At the r²SCAN level, Li4 Se8 Tm1 Y3 (No. 166) shows a CBM effective mass of 0.52 m_e. According to r²SCAN, Ga1 Ni3 Sn5 (No. 12) has a N(E_F) including spin-orbit coupling of 0.28 per eV per atom.